First-principles data

r2SCAN predicts that a (10-10) surface slab of As₂SSc₃ (about 10 Å thick ({211} on the underlying cubic axes), with In for the outermost Sc) has an E_vac − EF of 4.9 eV.

PBEsol predicts that a 2D sheet of Hf₂Se₈TiZr has an ionization potential of 5.3 eV.

HSE06 predicts that a Bi-for-Te substitution in orthorhombic Pb₄Se₃Te [Cmmm, no. 65] (1 in 4) has a calculated largest Eg near the Fermi energy of 0.363 eV and a calculated energy of the lowest unoccupied state relative to the highest occupied state of 0.000 eV.

r2SCAN+D3(BJ) predicts that the (10-11) face of trigonal MgN₂Zn₂ [P-3m1, no. 164] (7.7 Å film) has an electron affinity (EA) of 3.3 eV.

PBEsol predicts that a Zr-for-Y substitution in orthorhombic FeIn₅Y [Pmmm, no. 47] (1 in 4) has a lattice parameter a of 4.507 angstrom, a b-axis lattice constant of 4.501 angstrom, a length of lattice vector c of 7.418 angstrom, a mean dopant-site bond length (CN = 12) of 3.164 angstrom and a ΔV_atom/V_atom of -1.543 %.

HSE12 predicts that a neutral Nb vacancy (site 2 of 4) in Nb4W3 [P1] (35-atom cell) has a N(E) within ~0.4 eV of EF of 0.640 states/eV per atom.

rMS-RPBEl gives hexagonal CsAlF4 [P-62m] a calculated largest Eg near the Fermi energy of 8.013 eV and a calculated energy of the lowest unoccupied state relative to the highest occupied state of 8.013 eV.

MACE-MPA-0 (machine-learned potential) gives tetragonal Al₂Ir₃Mo [P4/mmm, no. 123] a modulus of rigidity (Hill average) of 147.9 GPa, a VRH-averaged elastic modulus E of 380.1 GPa, an elastic stiffness coefficient c11 of 568.1 GPa, an elastic stiffness coefficient c12 of 159.6 GPa, an elastic stiffness coefficient c13 of 220.8 GPa and an elastic stiffness coefficient c33 of 357.2 GPa.